First-principles data

We ran r2SCAN+rVV10 shifted to the HSE06 gap on SbH3C2O4F6 [Cc, No. 9] and found that its refractive index for 589 nm light polarised at an angle of 61° to the a-axis is 1.44, its b-axis refractive index at 589 nm is 1.48 and its RI at 589 nm (18° from the c axis) is 1.61. We ran r2SCAN on InZrSeS [R3m, No. 160] and found that its sulfur 3p occupation number per atom is 4.6 and its centre of gravity of the occupied S 3p states with respect to the Fermi energy is -4.25 eV. When quasi-skutterudite Sr3Rh4Sn13 [Pm-3n, No. 223] is calculated with r2SCAN, the unscreened Drude plasma frequency ħω_p is 2.39 eV, the energy of the lowest-lying plasmon is 13.92 eV, the solar absorptance of an opaque sample is 41 %, the luminous transmittance T_lum for a 10 nm thin film is 19 % and the absorptive part ε2 of the interband dielectric function averaged from 800 to 2500 nm is 41. When NpFe2Ge2 [C2/m] is calculated with r2SCAN, the computed band gap with SOC is 0.00 eV. When lanthanum chromium aluminum germanide (La3CrAl3Ge2) [P-62m, No. 189] is calculated with r2SCAN, the Vzz(Ge) is -11.6 ×10²¹ V/m², the asymmetry parameter of the electric field gradient at Ge is 0.00, the Ge quadrupolar coupling magnitude is 55.0 MHz and the highest Ge NQR frequency is 9.16 MHz. We ran r2SCAN on intermetallic Gd2ZnGa3 [Cm, No. 8] and found that its gallium 4s occupation number per atom is 1.1, its centre of gravity of the occupied Ga 4s states with respect to the Fermi energy is -6.91 eV, its gallium 4p occupation number per atom is 2.4 and its centre of gravity of the occupied Ga 4p states with respect to the Fermi energy is -2.88 eV. We ran r2SCAN+rVV10 on Y3CuTe2 [C2/m] and found that its plasma energy ħω_p is 2.26 eV, its r.m.s. Fermi speed is 2.58 ×10⁵ m/s, its figure of merit ρ0λ is 27.0 ×10⁻¹⁶ Ω m², its smallest principal plasma frequency is 1.76 eV, its max. plasma freq. is 2.50 eV and its figure of merit ρλ along the optimal transport axis is 22.2 ×10⁻¹⁶ Ω m². We ran r2SCAN+rVV10 on C11H10N2O3S [P-1, No. 2] and found that its computed smallest direct gap is 1.38 eV. We ran r2SCAN on americium silver zinc phosphide (AmAgZnP2) [P3m1, No. 156] and found that its ε″ (interband, 3 eV) is 9.7 and its ε″ (interband, 5 eV) is 10. We ran r2SCAN on Rb3Rh2IrSe6 [C2/m] and found that its avg. Bader charge (Rb) is 0.77 e, its avg. Bader charge (Rh) is 0.35 e, its avg. Bader charge (Ir) is 0.27 e and its avg. Bader charge (Se) is -0.54 e. When intermetallic Ca2Ni3RhGa4 [P-4m2, No. 115] is calculated with r2SCAN, the 450 nm reflectance is 55 %, the 550 nm reflectance is 64 %, the 633 nm reflectance is 67 % and the 650 nm reflectance is 67 %. When thallium uranium zirconium selenide (Tl2UZr2Se6) [C2/m, No. 12] is calculated with HSE06, the computed energy band gap is 0.00 eV. When Sc2TaNbC4 [P2/m] is calculated with r2SCAN, the density of states at the Fermi level is 0.13 per eV per atom. When sodium aluminum zirconium sulfide (Na2Al2ZrS6) [C2/m, No. 12] is calculated with r2SCAN shifted to the HSE06 gap, the long-wavelength limit of the optical refractive index n∞ is 2.36, the high-frequency dielectric constant is 5.58, the index of refraction n for 589 nm light is 2.52, the double refraction at long wavelengths is 0.228, the birefringence value (Δn) at λ = 589 nm is 0.318 and the direct optical absorption onset E_onset at 1 μm⁻¹ is 2.79 eV. We ran r2SCAN on intermetallic Pd2Pt3Cu [C2/c, No. 15] and found that its density of states at the Fermi level is 1.29 per eV per atom. We ran r2SCAN on BaCa2MgIn4 [R-3m] and found that its barium 5p occupation number per atom is 6.0, its centre of gravity of the occupied Ba 5p states with respect to the Fermi energy is -14.22 eV, its indium 5s occupation number per atom is 1.5, its centre of gravity of the occupied In 5s states with respect to the Fermi energy is -5.33 eV, its indium 5p occupation number per atom is 2.7 and its centre of gravity of the occupied In 5p states with respect to the Fermi energy is -1.86 eV. When barium vanadium sulfide (BaV12S16) [Cm, No. 8] is calculated with r2SCAN shifted to the HSE06 gap, the computed excess of the optical onset over the energy gap is 0.03 eV, the direct optical absorption onset E_onset at 10 μm⁻¹ is 1.59 eV, the α_dir(589 nm) is 24 per μm and the ideal solar cell efficiency for a 0.5 μm thick absorber with direct absorption only is 32.6 %. We ran r2SCAN on SrAgF4 [I41/a] and found that its first-neighbor distance r(Ag–F) is 2.09 angstrom and its first-neighbor distance r(Sr–F) is 2.47 angstrom. We ran r2SCAN on EuGd(PO4)2 [I-4m2] and found that its avg. Bader charge (Eu) is 2.22 e, its avg. Bader charge (Gd) is 2.29 e, its avg. Bader charge (P) is 3.88 e and its avg. Bader charge (O) is -1.53 e. When barium neptunium oxide (BaNpO3) [Pm-3m, No. 221] is calculated with r2SCAN, the magnitude of the spin contribution to the neptunium magnetic moment in the presence of SOC is 2.42 μ_B. When MnSbPoO6 [Cc, No. 9] is calculated with r2SCAN+U, the net spin moment is 0.44 μB per atom. We ran r2SCAN on Y3TaO7 [C2221] and found that its elastic stiffness constant C11 is 181 GPa, its elastic stiffness constant C12 is 76.5 GPa, its elastic stiffness constant C13 is 109 GPa, its elastic stiffness constant C22 is 296 GPa, its elastic stiffness constant C23 is 110 GPa and its elastic stiffness constant C33 is 320 GPa. When rubidium silver antimonide (Rb2AgSb) [Cmcm, No. 63] is calculated with r2SCAN+rVV10, the rubidium 4p occupation number per atom is 6.0, the DOS-weighted average of E − E_VBM over occupied Rb 4p states is -11.91 eV, the silver 4d occupation number per atom is 9.9, the DOS-weighted average of E − E_VBM over occupied Ag 4d states is -3.83 eV, the antimony 5s occupation number per atom is 1.7 and the DOS-weighted average of E − E_VBM over occupied Sb 5s states is -8.07 eV. When chromium protactinium neptunium oxide (Cr2PaNpO8) [C2, No. 5] is calculated with HSE06, the maximum absolute site-projected moment within Cr spheres is 2.43 μ_B, the maximum absolute site-projected moment within Np spheres is 1.81 μ_B and the maximum absolute site-projected moment within O spheres is 0.10 μ_B.